DFT results

According to r2SCAN, the HfZrN2 (0001) surface (R-3m, no. 166) (a half layer of Zr termination above N) has a surface energy γ of 2.84 J m⁻².